Simulation summary

formula; functional; remark; Cahill–Pohl κ_min at 300 K [W m⁻¹ K⁻¹]; Cahill minimum lattice thermal conductivity κ_min at high temperature [W m⁻¹ K⁻¹]; longitudinal sound velocity [km s⁻¹]; transverse speed of sound [km s⁻¹]
amorphous Sn58In31Ge11 oxide; r2SCAN+rVV10; a learned potential made the glass; 0.93; 1.0; 5.08; 2.59